First-principles data

1. Si2Zr (Cmcm), isolated 1.19 nm thick (110) slab, 20 atomic planes, both surfaces truncated at the Si plane 0.37 Å above the next Si plane, current in the [1-10] direction at 300 K: PBEsol on rescaled r²SCAN geometries (remark: not checked against measurements) ballistic electrical conductance per unit transverse length 3.64 G₀/nm, G_ballistic/A 0.238 ×10¹⁵ S/m², area-normalized ballistic conductance relative to bulk 0.986, CRTA conductivity divided by the bulk value at identical τ 0.641
2. the aqueous oxidation of the Si-Si bond of Si(SiH3)(OH)2-SiH3 (a cluster model of silicon) by HO2⁻, 1 further explicit water, etchant at 1 mol/L, multistep oxidation: ωB97M-V/C-PCM//B3LYP-D4 (remark: this method missed its lab check; rough, as its top isn't a saddle; with so few waters the barrier may be far off) activation free energy at 25 °C (largest rise from the reactants or any earlier minimum) 20.1 kJ mol⁻¹, log10 k (Eyring, per bond, k in s⁻¹, 25 °C, 1 M etchant) 9.3
3. reaction (CH3)2NNH2* → N(CH3)2* + NH2* on Ru(0001) precovered with 1.3 cod per nm², 1.59 nm² cell, cod: 1,5-cyclooctadiene: RPBE//rev-vdW-DF2 (remark: the clean surface's cell may differ in width) coverage-induced shift of the transition-state energy from its clean-surface value, both relative to the gas phase 0.38 eV
4. rutile GeO2 (P42/mnm), Fe on Ge's site, charge +1, spin 3/2, about D2h symmetry, nucleus: O with 3 Ge at 1.87 to 1.94 Å, 4.3 Å from the atom with the most spin, mean of 2 alike: r²SCAN on HSE06 geometries oxygen-17 quadrupole coupling constant (QCC) 8.20 MHz, Voronoi atomic spin population ρ -0.009 electrons